Calculated properties

rhombohedral Li6Ir2Ga (R-3m)
functional: r2SCAN
plasma frequency: 5.51 eV
rms Fermi velocity: 6.84 ×10⁵ m/s
resistivity times mean free path: 12.0 ×10⁻¹⁶ Ω m²
lowest plasma frequency: 3.09 eV
highest plasma frequency: 8.47 eV
resistivity times mean free path along best axis: 5.33 ×10⁻¹⁶ Ω m²

trigonal YTiTaO6 (P-31c)
functional: r2SCAN
bulk over shear modulus: 2.13
longitudinal sound speed: 6.68 km/s
transverse sound speed: 3.59 km/s
mean sound speed: 4.01 km/s
Debye temperature: 515 K
minimum lattice thermal conductivity: 1.4 W/(m K)